Computed values

RPA@r2SCAN run on PdCu2Al (P4/mmm) finished: E_f = -0.4 eV atom⁻¹
vdW-DF run on Au3NbSe3Te (R3m) finished: E_f = -0.2 eV atom⁻¹
DFT-PBEsol run on Cu3Ag (Pmm2) finished: E_f = 0.1 eV atom⁻¹
DFT-PBEsol run on orthorhombic copper germanide finished: E_f = 0.0 eV atom⁻¹